TiVGe₄ (F222, No. 22) by r²SCAN → volume per atom 15.1 Å^3/atom
HfGe₂TiO₈ (Cmmm, No. 65) by PET-OMAD-S (machine-learned potential) → bulk modulus B_0 220 GPa